DFT results

| crystal | system | functional | remark | Mg 2p3/2 BE (vs. E_vac of the adsorbate-free surface, one-point calibration to experiment) [eV] |
|---|---|---|---|---|
| AlN(10-10), with one NH2 on each top Al and one H on each top N | Mg atom (in C5H5Mg; bonded to 3 C, and to 2 N of the surface) of the adsorbed product of the step N-H* + MgCp2 → N-Mg(C5H5)* + CpH, coverage 1.08 per nm² | r²SCAN ΔSCF on r²SCAN+rVV10 geometries | its lab check passed, but had no case like this; its calibration, in a metal, may not carry over; the product may have lower forms | 54.91 |
| pristine MgO (100) facet | surface Mg atom (bonded to 5 O; 2.2 Å below the adsorbate-free surface's top heavy atom) beside intact adsorbed TaCl5, coverage = 0.71/nm2 | r²SCAN ΔSCF on r²SCAN+rVV10 geometries | its lab check passed, but had no case like this; its calibration, in a metal, may not carry over; a bond of the surface opens | 53.57 |